[r2SCAN] β-silicon nitride, missing N atom paired with interstitial H, charge +2, Cs symmetry, local vibrational mode: the only one: harmonic wavenumber = 1221 cm-1, harmonic wavenumber (¹⁵N in place of ¹⁴N at a nearby N) = 1218 cm-1
[r2SCAN] polar orthorhombic (Pca21) Hf0.5Zr0.5O2 with Si on 3.12% of the cation sites and uncompensated vacancies on 1.56% of the O sites, stress-free, one quasi-random Zr16Hf15SiO63 cell, single domain, axis 1 the long one and 3 along the polarization as counted from fluorite (remark: not checked against measurements): elastic constant C11 = 338 GPa, elastic constant C22 = 371 GPa, elastic constant C33 = 374 GPa, elastic constant C23 = 121 GPa, elastic constant C13 = 97 GPa, elastic constant C12 = 123 GPa
[ωB97X-D3(BJ)] gas-phase silyl group transfer between MoO2Br2 and SiH2Cl2 producing MoO2(SiHCl2)Br and HBr (remark: a species has a lower, rearranged form): Mo-Si distance (new bond in the first product) = 2.53 Å, Mo-Si Mayer bond order (new bond in the first product) = 0.89, Hirshfeld charge on the Mo in the first product = 0.74 e
[scalar-relativistic r²SCAN] an isolated pair of neutral Ge and Kr atoms, lowest electronic state found, spin-unrestricted: expectation value of S² (1.2 Å apart) = 2.01, expectation value of S² (1.3 Å apart) = 2.01, expectation value of S² (1.4 Å apart) = 2.01, expectation value of S² (1.5 Å apart) = 2.01, expectation value of S² (1.6 Å apart) = 2.01, expectation value of S² (1.8 Å apart) = 2.01
[RPBE//rev-vdW-DF2] zirconium disilicide(010) (Cmcm, orthorhombic), outer planes as cut: Zr/Si/Si/Zr at depths of 0.0/0.8/2.3/3.1 Å, axes: 3.7 × 14.8 × 3.7 Å (remark: not checked against measurements): work function = 3.17 eV; vs observed: ZrSi2 (Cmcm): work function 4.1 eV
[r²SCAN+rVV10] single Y atom on freestanding monolayer 1H-MoSe2 with a V_Mo defect, transition state for permeation through the layer: distance from the sheet's mid-plane = 2.37 Å, Bader charge of Y = 1.84 e, Hirshfeld moment of Y = 0.05 μB, net spin moment = 3 μB, shortest Y-Se distance = 2.57 Å, deformation energy of the sheet = 1.44 eV
[r2SCAN] a Si vacancy near the interface of SiO2 on the polar faces of 4H-SiC, 1.3 Å into the 4H-SiC from interface 2, the C face, (000-1), of 4H-SiC against SiO2, at a site bonded to 4 C (remark: one site in one model; one charge is only metastable; the defect moves or rebonds away from this site; the same calculation in HSE06 missed its lab check): transition level above valence band of 4H-SiC (-1/-2) = 3.14 eV
[HSE06] wurtzite GaN (P63mc), interstitial Ti, charge +2, spin 1, about C3v symmetry, nucleus: Ga with 4 N at 1.94 to 1.98 Å, 3.79 Å from the atom with the most spin, mean of 3 alike (remark: the isotropic part lacks core polarization): isotropic ⁶⁹Ga hyperfine coupling a = 8.29 MHz, axial ⁶⁹Ga hyperfine coupling b (A∥ = a + 2b) = 0.45 MHz
[a collision-limit estimate on ωB97M-V//PBE0-D3(BJ)] gas-phase reaction NbF4Br → NbF4 + Br (remark: not checked against measurements): log10 of an upper bound on the high-pressure rate constant in s⁻¹ (200 °C) = -12.6, log10 of an upper bound on the high-pressure rate constant in s⁻¹ (300 °C) = -7.5, log10 of an upper bound on the high-pressure rate constant in s⁻¹ (400 °C) = -3.9
[ωB97M-V//ωB97X-D3(BJ)] gaseous Hf(NMe2)(OH), name: (dimethylamido)(hydroxo)hafnium: Hf 5d share of the extra electron's orbital in the relaxed anion = 88 %, share of the extra electron's orbital in the relaxed anion that lies outside the free atoms' occupied shells = 11 %, root-mean-square radius of the extra electron's orbital in the relaxed anion = 1.8 Å
[transition-state theory on optB88-vdW//r²SCAN+rVV10] TiN(100) (clean surface), reaction Hf(NMe2)4 → C8H23HfN4* + H* (by C-H scission, on the surface's metal atoms; Hf(NMe2)4 = tetrakis(dimethylamido)hafnium) at a full inhibitor layer of 3-hexyne (bound by hexyne → C6H9* + ½ H2; 2.8 per nm²), at a gas pressure of 10 Pa, in a 1.78 nm² simulation cell (remark: not checked against measurements; from a constrained structure, not a true saddle; with estimated vibrations): log10 of the reaction probability per collision (250 °C) = -18.8
[r²SCAN+rVV10] α-cristobalite SiO2(101) with a single-silanol surface concentration of 4.9 × 10¹⁴ cm⁻², reaction O-SiH2(NEt2)* + NH2 → O-SiH(NEt2)* + NH3 (hydrogen abstraction by a radical; following O-H* + SiH2(NEt2)2 → O-SiH2(NEt2)* + HNEt2; the grafted Si is bonded to one O of the surface), calculated in a cell of 1.63 square nanometers (remark: charges from the smooth valence density): Bader charge of the reacting Si atom at the transition state = 2.81 e, Bader charge of the reacting H atom at the transition state = -0.43 e, Bader charge of the reacting N atom at the transition state = -1.01 e